| crystal | symmetry | case | method | remark | E_abs for hole photoemission to the valence band from q = 0 (vertical) [eV] |
|---|---|---|---|---|---|
| monoclinic HfO2 | P2_1/c | H in an interstitial position complexed with a Sr-for-Hf substitution, total spin moment of 1 μB in the 0 charge state and 0 μB in the -1 charge state | DD-r²SCAN | one charge is never the lowest (negative U); the host also self-traps holes; such values missed their lab check | 3.08 |